| formula | space group | theory | calculated energy band gap [eV] |
|---|---|---|---|
| monoclinic CaCrSiO<sub>5</sub> | C2/c, #15 | hybrid DFT (HSE06) | 1.58 |